Calculated properties

Within BLYP, NiPtCo₆ [P6̄m2, No. 187] is found to have a net spin moment of 1.35 μB per atom.

GaCr₃O [Pm3̄m, No. 221] was studied in r2SCAN, where its V/N equals 11.1 A^3/atom.

NbCrN₂ [P4/mmm, No. 123] (spins alternating (110) planes) was studied in PBEsol (remark: doubtful), where its DOS near E_F (about ±0.4 eV) equals 0.478 states/eV per atom.

Si₅C₃Ge₂ [Imm2, No. 44] (at 6 GPa) was studied in r2SCAN, where its DOS near E_F (about ±0.2 eV) equals 0.155 states/eV per atom.

Within PBE, GaInScN₃ [C2/m, No. 12] is found to have a V/N of 11.5 A^3/atom.

A sheet of SnSSe was studied in PBE0@PBE (remark: doubtful), where its electron affinity (EA) equals 4.81 eV.

Within r2SCAN, NiIrRu₂Si₈ [P2/m, No. 10] is found to have a computed E_gap of 0.00 eV.

Within PBE, PdAu6CoIn2 [P3m1] (remark: not the ground state) is found to have a theoretical density of 13.07 g/cc, a nearest-neighbor distance averaged over all atoms of 2.707 Å, a length of lattice vector a of 4.517 Å, a unit-cell edge length c of 11.34 Å and an avg. NN distance at the Co site (11 neighbors) of 2.930 Å.

Zn₂MgS₂Se [P3m1, No. 156] was studied in PET-OMAD-S+D3(BJ) (machine-learned potential), where its C44 equals 20.49 GPa, its ν_VRH equals 0.339, its longitudinal sound speed in the polycrystalline material equals 5.056 km/s, its aggregate shear-wave velocity V_S equals 2.495 km/s and its θ_D from elastic constants equals 303.7 K.

Os₂P₂NCl [Pc, No. 7] was studied in LDA, where its length of lattice vector a equals 5.567 Å, its lattice parameter b equals 5.598 Å, its unit-cell edge length c equals 5.592 Å, its theoretical density equals 9.978 g/cc, its nearest-neighbor distance averaged over all atoms equals 2.091 Å and its ∠(a, c) of the conventional cell equals 110.0 °.

Within Stillinger-Weber (force field), Zn₂SSe [P3m1, No. 156] (-0.75% biaxial strain in the (0001) plane) is found to have an energy relative to the unstrained structure of 1.054 meV per atom and a mean in-plane normal stress in the tension-positive convention of -1.107 GPa.

TiSnN₂ [R3̄m, No. 166] (at 15 GPa) was studied in PBE, where its DOS near E_F (about ±0.2 eV) equals 0.172 states/eV per atom and its average Fermi velocity equals 2.724 10⁵ m/s.